r²SCAN+rVV10 gives the reaction [C6H5N]H* + HfCp(NMe2)3 → [C6H5N]Hf(C5H5)(NMe2)2* + HNMe2 (HfCp(NMe2)3 = (cyclopentadienyl)tris(dimethylamido)hafnium) at a full inhibitor layer of aniline (bound by aniline → C6H6N* + ½ H2; 2.7 per nm²) on clean (110) facet of W (1.48 nm² cell) (remark: not checked against measurements) an apparent barrier (transition state vs. separated reactants) of 0.77 eV, an Ea from the adsorbed state of 1.73 eV, a ΔE, separated reactants → adsorbed products of 0.43 eV and a ΔE_rxn (separated reactants → separated products) of -0.18 eV. optB88-vdW//r²SCAN+rVV10 gives the reaction O-H* + Ru(tmm)(CO)3 → O-Ru(CO)3(tmm·H)* (Ru(tmm)(CO)3 = tricarbonyl(trimethylenemethane)ruthenium) at a full inhibitor layer of butylphosphonic acid (bound by BuPO3H2 + OH* → PC4H10O3* + H2O; 3.8 per nm²), less one molecule per cell, on model ruthenium native oxide, disordered RuO2 on Ru(0001), OH density 3.8 per nm² (1.57 nm² cell) (remark: not checked against measurements; a surface atom is drawn up, over an unknown barrier; from a constrained structure, not a true saddle; its electronic state is in doubt; one patch of a glass that a learned potential made; the reference layer relaxed to a lower form) an apparent barrier (transition state vs. separated reactants) of 2.63 eV, an Ea from the adsorbed state of 3.41 eV and a ΔETS = ETS(with inhibitor) − ETS(without inhibitor), best site on each surface of 2.82 eV. r²SCAN+rVV10 gives the reaction Ru(acac)3 → Ru(acac)2* + acac* (Ru(acac)3 = tris(acetylacetonato)ruthenium) on OH-terminated amorphous Al2O3 (7.2 OH nm⁻²) (2.22 nm² cell) (remark: this method missed its lab check on barriers; one patch of a glass that a learned potential made; the slab has a lower form) an apparent barrier (transition state vs. separated reactants) of 0.30 eV and a largest Ea from a path minimum of 1.96 eV. r²SCAN+rVV10 gives the reaction [C7H8N]* + Ru(tmm)(CO)3 → [C7H8N]Ru(tmm)(CO)2* + CO (Ru(tmm)(CO)3 = tricarbonyl(trimethylenemethane)ruthenium) at a full inhibitor layer of p-toluidine (bound by toluidine → C7H8N* + ½ H2; 1.9 per nm²) on clean (0001) facet of Ru (1.57 nm² cell) (remark: not checked against measurements; an unconfirmed saddle) an apparent barrier (transition state vs. separated reactants) of 1.00 eV and an Ea from the adsorbed state of 1.60 eV. rev-vdW-DF2//r²SCAN+rVV10 predicts that the reaction HfCp(NMe2)3 → C11H22HfN3* + H* (by C-H scission; HfCp(NMe2)3 = (cyclopentadienyl)tris(dimethylamido)hafnium) at a full inhibitor layer of butanoic acid (bound by nPrCOOH → C4H7O2* + ½ H2; 6.1 per nm²) on clean (111) facet of Cu (1.48 nm² cell) (remark: not checked against measurements; a surface atom is drawn up, over an unknown barrier; from a constrained structure, not a true saddle; the inhibitors move aside, over an unknown barrier) has an apparent barrier (transition state vs. separated reactants) of 3.09 eV, an Ea from the adsorbed state of 3.57 eV and a ΔETS = ETS(with inhibitor) − ETS(without inhibitor), best site on each surface of 3.43 eV. HSE06-D3(BJ)//r²SCAN+rVV10 predicts that the reaction [C6H12BO2]* + Ru(tmm)(CO)3 → [C6H12BO2]Ru(tmm)(CO)2* + CO (Ru(tmm)(CO)3 = tricarbonyl(trimethylenemethane)ruthenium) at a full inhibitor layer of pinacolborane (bound by HBpin + H* → BC6H12O2* + H2; 1.7 per nm²) on amorphous Si3N4 with 4.3 NH2 and 4.3 NH per nm² (1.16 nm² cell) (remark: not checked against measurements; its edge-sharing tetrahedra may be unusually reactive; one patch of a glass that a learned potential made; the slab has a lower form) has an apparent barrier (transition state vs. separated reactants) of 1.68 eV, an Ea from the adsorbed state of 2.26 eV, a ΔE, separated reactants → adsorbed products of 1.29 eV and a ΔE_rxn (separated reactants → separated products) of 1.30 eV. rev-vdW-DF2//r²SCAN+rVV10 predicts that the reaction O-H* + RuO4 → O-RuO3(OH)* on hydroxylated monoclinic HfO2(-111), with 2.3 terminal OH and 2.3 bridging OH per nm² (1.31 nm² cell) (remark: r2SCAN+rVV10 missed its lab check on barriers; a lower path may exist; the reference surface relaxed to a lower form; the surface rearranged as it relaxed) has an apparent barrier (transition state vs. separated reactants) of 0.05 eV. optB88-vdW//r²SCAN+rVV10 predicts that the reaction [C5H4N]* + Ru(tmm)(CO)3 → [C5H4N]Ru(tmm)(CO)2* + CO (Ru(tmm)(CO)3 = tricarbonyl(trimethylenemethane)ruthenium) at a full inhibitor layer of pyridine (bound by pyridine → C5H4N* + ½ H2; 4.2 per nm²), less one molecule per cell, on clean (111) facet of Pt (1.67 nm² cell) (remark: not checked against measurements; from a constrained structure, not a true saddle) has an apparent barrier (transition state vs. separated reactants) of 3.29 eV and an Ea from the adsorbed state of 4.01 eV. HSE06-D3(BJ)//r²SCAN+rVV10 predicts that the reaction O-[C6H11]* + MoO2Cl2 → O-MoOCl2(O[C6H11])* at a full inhibitor layer of 3-hexyne (bound by hexyne + H* → C6H11*; 2.8 per nm²) on wurtzite CoO(0001) with 5.7 bridging OH per nm² (a model of cobalt's native oxide) (1.40 nm² cell) (remark: not checked against measurements; an unconfirmed saddle; its electronic state is in doubt) has an apparent barrier (transition state vs. separated reactants) of 0.95 eV and an Ea from the adsorbed state of 1.36 eV. optB88-vdW//r²SCAN+rVV10 gives the reaction [C6H6N]* + RuCpEt(CO)2 → Et* + [C6H6N]Ru(C5H5)(CO)2 (RuCpEt(CO)2 = dicarbonyl(cyclopentadienyl)(ethyl)ruthenium) at a full inhibitor layer of aniline (bound by aniline → C6H6N* + ½ H2; 4.5 per nm²) on TiN (100), bare (1.78 nm² cell) (remark: not checked against measurements; from a constrained structure, not a true saddle) an apparent barrier (transition state vs. separated reactants) of 5.68 eV and an Ea from the adsorbed state of 6.28 eV. r²SCAN+rVV10 predicts that the reaction O-H* + Ru(EtCp)2 → O-Ru(EtCp)* + EtCpH (Ru(EtCp)2 = bis(ethylcyclopentadienyl)ruthenium) at a full inhibitor layer of (dimethylamino)dimethyl(3,3,3-trifluoropropyl)silane (bound by SiMe2(C2H4CF3)(NMe2) + H* → SiC5H10F3* + C2H7N; 2.1 per nm²) on amorphous SiO2 with 4.1 OH per nm² (1.45 nm² cell) (remark: not checked against measurements; an unconfirmed saddle; one patch of a glass that a learned potential made; the slab has a lower form) has an apparent barrier (transition state vs. separated reactants) of 1.97 eV and an Ea from the adsorbed state of 2.78 eV. r²SCAN+rVV10 predicts that the reaction MoO2Cl2 → MoO2Cl* + Cl* at a full inhibitor layer of (dimethylamino)trimethylsilane (bound by SiMe3(NMe2) → SiC5H14N* + H*; 2.7 per nm²), less one molecule per cell, on clean CoSi2(111) whose top three atomic planes are Si, Co and Si, in that order (1.10 nm² cell) (remark: not checked against measurements; from a constrained structure, not a true saddle) has an apparent barrier (transition state vs. separated reactants) of -3.02 eV and a ΔETS = ETS(with inhibitor) − ETS(without inhibitor), best site on each surface of 0.27 eV.